Simulation summary

PtSe2/CuBiP2S6 heterostructure (monolayer on polar monolayer), √3×√3 on 1×1, rotated 30°, polar layer strained to match, dipole switched from pointing away from PtSe2 to pointing toward it by HSE06-D3(BJ) on r²SCAN+rVV10 geometries (remark: not checked against measurements) → electrostatic potential step change, top minus bottom vacuum 0.645 V